When the metal atom (of those within 4 Å) whose 1s level changes most at an O vacancy (charge +2) in amorphous In-Ga-Zn oxide (In:Ga:Zn = 2:1:2) is calculated with HSE06 ΔSCF on r²SCAN geometries (remark: not checked against measurements; a learned potential made the glass; some sites include a lasting rearrangement of the glass), the intersite spread in the chemical shift of the Ga 2p photoelectron binding energy (1σ, restricted to the 4 sites where that atom is Ga) is 0.21 eV, the intersite spread in the chemical shift of the In 3d photoelectron binding energy (1σ, restricted to the 15 sites where that atom is In) is 0.29 eV and the intersite spread in the chemical shift of the Zn 2p photoelectron binding energy (1σ, restricted to the 12 sites where that atom is Zn) is 0.57 eV.

When the [Bi(C6H4O2)(OH)(H2O)2] species in an aqueous medium (roughly square pyramidal, singlet, ligand bound by 2 phenolic O; ligand, in any protonation state: catecholate) is calculated with B3LYP-D4/C-PCM with no outer waters, the shortest bond length from Bi to the ligand's phenolic O is 2.206 Å, the longest bond length from Bi to the ligand's phenolic O is 2.216 Å, the d(Bi–OH) is 2.154 Å, the length of the shortest Bi–OH₂ bond is 2.674 Å and the maximum Bi–O distance to coordinated water is 2.693 Å.

We ran ωB97X-D3(BJ) on the reactant adduct in the vapor-phase protolysis step WBr5 + HCOOH → W(HCOO)Br4 + HBr (spin multiplicity 2) and found that its entropy minus the summed entropies of the isolated reactants, all at 1 bar and 298 K is -169.3 J/(mol K), its total Hirshfeld charge of the reactant 1 fragment is -0.16 e and its excess of spin-up over spin-down electrons on the first reactant's atoms is 0.97.

We ran optB88-vdW//rev-vdW-DF2 on the reaction Al(N(CH3)2)2(Me-amd)* → Al(N(CH3)2)2* + Me-amd* on Al-terminated Ni2Al3(10-11) (Me-amd: N,N'-dimethylacetamidinate) (remark: this method puts whole depositions too far uphill) and found that its ΔEr (each adsorbed species calculated separately) is -0.35 eV.

We ran r²SCAN on r²SCAN+rVV10 geometries on a surface Ta atom (bonded to 10 Ta, and to O of the adsorbate; 0.1 Å above the adsorbate-free surface's top heavy atom; one of 3 alike) beside adsorbed atomic O on adsorbate-free Ta (110) facet (surface coverage 0.81 nm⁻²) and found that its Bader atomic charge q(Ta) in the electronic ground state is 0.35 e, its Q_Bader of Ta (final state, incl. core-hole charge) is -0.32 e and its spread of initial-state Ta 4f7/2 binding-energy shifts over like sites (maximum minus minimum) is 0.06 eV.

We ran BEEF-vdW on rev-vdW-DF2 geometries on an ordered monolayer of the carboxylic acid C11H5F17O2 (R-COOH → RCOO* + H*, R = 1H,1H,2H,2H-perfluorodecyl, H* on a surface anion) on clean hexagonal La2O3(0001) (areal density 2.99 nm⁻², 2-molecule supercell) (remark: not checked against measurements; includes a rearrangement of the surface) and found that its energy change per molecule on reaction of the gas with the uncoated surface (negative if energy is released) is -2.43 eV.

We ran r²SCAN + Landauer transport on Zn segregated at the fcc Al Σ5 (310)[001] symmetric tilt GB (substitutional (Al replaced), solute loading 3.96 atoms per nm²) (remark: this method missed its lab check on pure metals' clean boundaries; may not be converged) and found that its additional specific resistance due to the solute is 0.033 fΩ m², its resistance–area product (RA) is 0.379 fΩ m², its mean electron reflectivity is 35.3 % and its G/A (Landauer) is 0.9313 ×10¹⁵ S/m².

We ran HISS on an O vacancy in amorphous In-Y oxide (In:Y = 5:1) (remark: a learned potential made the glass; leaves out levels buried in the valence band; some of its traps are shallow in r2SCAN, and may ionise in a larger cell) and found that its standard deviation over sites of the occupied Kohn-Sham defect level, charge 0 is 0.35 eV.